First-principles data

| compound | space group | theory | rate of change of the band gap with pressure [meV/GPa] | calculated hydrostatic deformation potential of the gap (dE_g/dlnV) [eV] | calculated volume deformation potential of the minimum direct band gap [eV] | bulk modulus of elasticity [GPa] |
|---|---|---|---|---|---|---|
| Cu3NbTe2Se2 | Cmm2 | r2SCAN+rVV10 | -29.2 | 1.17 | 1.73 | 40.1 |
| tetragonal Mg4P2O | No. 139 | r2SCAN meta-GGA | 23.4 | -2.12 | -2.78 | 90.6 |
| rhombohedral K3SbSe4 | No. 161 | r2SCAN+rVV10 | -56.4 | 0.97 | 0.97 | 17.2 |
| cubic MgN2O6 | No. 205 | r2SCAN meta-GGA | 27.4 | -1.17 | -1.19 | 42.6 |